DFT results

compound, symmetry, system, method, remark, defect formation energy at the valence band maximum (q = 0) [eV], defect formation energy at the valence band maximum (q = -1) [eV]
Fr₃LuP₂O₈, P3̄m1, "Fr vacancy, site 2d at 1/3 2/3 0.23, in the growth that favours it most", r²SCAN with HSE06 band edges, further charges may be stable, 1.09, 2.41